Formula; Symmetry; Case; Method; Result
O1-NiO2; -; input structure in space group C2/m; PBE0; computed minimum direct band gap 3.233 eV
BiN2F5; Immm; +1.5% biaxial strain in the (100) plane; PBEsol0; computed minimum direct band gap 5.377 eV
Rb2BaSiSe4; I-42m; -; rSCAN; computed minimum direct band gap 2.816 eV
HfS2; P-6m2; -; HSE06+D3(BJ); "computed minimum direct band gap 1.755 eV; median ħω of optical transitions 6.323 eV"
Br; Cmce; -; PBEsol+D3(BJ); computed minimum direct band gap 1.276 eV
K5CuBi2; R-3m; -; WC; computed minimum direct band gap 0.376 eV
In5AlAs4Sb2; Pmm2; applied [010]–[100] shear of +3.6%; HSE06; computed minimum direct band gap 0.222 eV
GeSi13; Cm; -; GFN1-xTB (tight binding); computed minimum direct band gap 0.664 eV